## lone Ir adatom at a step of Ta(110) whose edge runs along a close-packed row
transition-state theory on PBEsol results
remark: the same calculation in r2SCAN+rVV10 missed its lab check on barriers
on-terrace surface-diffusion hopping rate per path at 25 °C: 0.093 s⁻¹
on-terrace surface-diffusion hopping rate per path at 100 °C: 40 s⁻¹
on-terrace surface-diffusion hopping rate per path at 250 °C: 41000 s⁻¹
on-terrace surface-diffusion hopping rate per path at 400 °C: 1.9e+06 s⁻¹

## the gas-phase dissociation Si(iPr)F3⁻ → Si(iPr)F2 + F⁻
ωB97M-V//ωB97X-D3(BJ) results
remark: not checked against measurements; the ion is at best metastable; a dipole-bound anion wouldn't show in this basis
energy change on dissociation at 0 K: 2.81 eV

## La/Al co-doped SrTiO3 perovskite (6 La replacing Sr and 6 Al replacing Ti per 8 f.u.), one quasi-random cell, stress-free, space group Ama2, pseudocubic axes a ≤ b ≤ c, single domain at 0 K and fixed strain
LDA results
remark: not checked against measurements; omits the quantum motion that keeps real SrTiO3 non-polar
dielectric constant along a between fields of ±1 MV/cm: 33.3
field-induced polarization along a at 1 MV/cm: 2.86 μC cm⁻²
a-axis stored energy density U at 1 MV/cm: 1.43 J/cm³

## intact N2 molecule in the interstitial space of amorphous In–Ga–Zn oxide (In/Ga/Zn = 4/1/1), at a void-edge site hosting molecular N2 at q = 0, one N coordinated to In at 2.41 Å, the other not metal-coordinated, E_F = E_C, N2 gas reference
r2SCAN results
remark: a learned potential made the glass; not checked against measurements; without dispersion; one site in one model
E_f (q = 0): 0.75 eV

## a-InGaZnO (In:Ga:Zn = 2:1:1), O atom (bonded to 2 In, 1 Ga and 1 Zn; 3.35 Å from the defect) at an O vacancy holding one H (charge +1; as H on metal; the missing O was bonded to 1 In, 1 Ga and 1 Zn; nearest metals Zn at 1.7 Å, In at 2.1 Å, Ga at 2.5 Å, Ga at 3.0 Å and Zn at 3.6 Å)
HSE06 on r2SCAN geometries results
remark: such values missed their lab check; a learned potential made the glass; includes a lasting rearrangement of the glass
¹⁷O quadrupolar coupling constant C_Q: -2.67 MHz

## ordered Hf0.5Zr0.5O2 (No. 4), Cu atom occupying a Hf lattice site, alloy with an ordered atomic arrangement
r2SCAN results
net atomic charge of Cu from Bader analysis, defect charge state +3: 1.34 e
net atomic charge of Cu from Bader analysis, defect charge state +1: 1.44 e
net atomic charge of Cu from Bader analysis, defect charge state -1: 1.44 e
net atomic charge of Cu from Bader analysis, defect charge state -2: 1.25 e
net atomic charge of Cu from Bader analysis, defect charge state -3: 0.75 e

## single Pt vacancy at the Pt-terminated I4/mmm-Pt2Si(101) surface, most stable termination, unreconstructed
RPBE results
remark: the same calculation in r2SCAN missed its lab check on pure metals' adatoms; this ideal face wouldn't be stable in equilibrium
migration barrier along [010]: 0.98 eV
activation energy for migration across [010]: 1.13 eV

## a-In-Zn-O (cation ratio In:Zn = 5:1), In atom (with a share of the trapped electrons; neighbours O at 2.09, 2.13, 2.24, 2.30 and 2.48 Å; nearest metal In at 2.82 Å; 5.06 Å from the defect) at interstitial H (charge -1; as a hydroxyl; nearest metals In at 2.4 Å, In at 2.6 Å, In at 2.6 Å, In at 2.9 Å and In at 3.0 Å)
HSE06 on r2SCAN geometries results
remark: such values missed their lab check, which had only other elements; a learned potential made the glass; it may ionize in a larger cell; metals trap two of the electrons, and in HSE06 such forms are almost never as stable as charge +1; includes a lasting rearrangement of the glass
¹¹⁵In nuclear quadrupole coupling constant (C_Q): 276 MHz
EFG asymmetry parameter η: 0.70

## a-InGaZnO (In:Ga:Zn = 10:1:1), O atom (bonded to 4 In; 3.29 Å from the defect) at an O vacancy (charge 0; the missing O was bonded to 4 In; nearest metals In at 1.9 Å, In at 2.1 Å, In at 2.3 Å, In at 2.3 Å and In at 3.4 Å)
r2SCAN results
remark: not checked against measurements; a learned potential made the glass; with the core hole its sign may differ
initial-state ΔBE(O 1s) vs. the O mean in the defect-free film: -0.27 eV
initial-state O 1s core-level shift (CLS) from the same atom's binding energy in the pristine structure: 0.06 eV

## gas-phase silylation TiCpCl3 + SiH4 → Ti(SiH3)Cl3 + CpH
r2SCAN-D4//ωB97X-D3(BJ) results
remark: not checked against measurements
activation enthalpy at 298 K relative to the separated reactants on the singlet surface: 244.2 kJ mol⁻¹

## gaseous SnH2(vinyl), name: dihydrido(vinyl)tin
ωB97X-D3(BJ) results
center-to-ligand Sn-H separation: 1.715 Å
center-to-ligand Sn-C separation: 2.120 Å
minimum bond angle θ(C–Sn–H): 107 degrees
largest C–Sn–H bond angle: 111 degrees
H–Sn–H angle: 110 degrees

## amorphous SiO2 with 4.1 OH per nm², HfCl4 adsorbed on a full inhibitor layer of 1,2,4-triazole (bound by triazole + OH* → C2H2N3* + H2O; 3.4 per nm²), less one molecule per cell,, 1.45 nm² cell
transition-state theory on optB88-vdW//r2SCAN+rVV10 results
remark: not checked against measurements; one patch of a glass that a learned potential made; the slab has a lower form; with estimated vibrations
Arrhenius parameter E_a of molecular desorption at 250 °C: 1.63 eV
lg(k_des/s⁻¹), molecular desorption, T = 150 °C: -0.8
lg(k_des/s⁻¹), molecular desorption, T = 250 °C: 2.9
lg(k_des/s⁻¹), molecular desorption, T = 350 °C: 5.4

## beta-Si3N4 (P63/m), O on N's site, on the N site with 3 Si neighbours at a mean 1.73 Å, net spin 1 μB at charge 0 and 0 μB at charge -1
DD-r2SCAN results
remark: one charge is never the lowest (negative U); such values missed their lab check
lattice relaxation energy in charge state 0, starting from the relaxed structure of charge state -1: 1.29 eV
Huang–Rhys factor in charge state 0, starting from the geometry of charge state -1: 24
effective harmonic phonon energy of the q = 0 potential energy curve in the 0/-1 configuration coordinate diagram: 48 meV
lattice relaxation energy in charge state -1, starting from the relaxed structure of charge state 0: 1.33 eV
Huang–Rhys factor in charge state -1, starting from the geometry of charge state 0: 24
effective harmonic phonon energy of the q = -1 potential energy curve in the 0/-1 configuration coordinate diagram: 50 meV

## Ru(0001) (clean surface), reaction [C2H5O]* + MoO2Cl2 → Cl* + [C2H5O]MoO2Cl* at a full inhibitor layer of ethanol (bound by EtOH → C2H5O* + ½ H2; 5.7 per nm²), less one molecule per cell,, in-plane cell area 1.57 nm²
r2SCAN+rVV10 results
remark: not checked against measurements
reaction energy from the separated reactants to the adsorbed products: -2.55 eV
overall reaction energy, separated reactants to separated products: -0.35 eV

## Sb-doped InGaZnO4 (R3m, 11.1% of Zn sites substituted, 1.4×10²¹ cm⁻³), Ga and Zn on separate crystal planes, periodically arranged neutral dopants, cell fixed to the undoped r2SCAN one, spin-orbit interaction omitted
TASK on r2SCAN geometries results
remark: the same calculation in HSE06 missed its lab check
calculated band gap change of the undoped host at the same electron concentration in a jellium background: -0.034 eV
optical gap widening in a charged cell of the undoped host with as many extra electrons and a uniform positive background: 1.243 eV
optical effective mass of the undoped host with the same number of electrons added in a jellium background: 0.473 m₀
unscreened plasma energy ħω_p of the undoped host at the same electron density in jellium: 1.99 eV

## ZnO (space group P6_3mc) doped with 5.9×10²⁰ cm⁻³ of Ga replacing 1.39% of the Zn atoms, without spin-orbit coupling, periodic arrangement of neutral dopant atoms, undoped bulk r2SCAN cell dimensions
TASK on r2SCAN geometries results
remark: the same calculation in HSE06 missed its lab check
ΔE_BM (pristine host, rigid-band model, equal electron density): 0.882 eV
optical effective mass for the same electron doping modeled by a rigid Fermi-level shift in the undoped host: 0.398 m₀
unscreened free-carrier plasma energy from rigid filling of the undoped host's conduction bands to the same electron concentration: 1.43 eV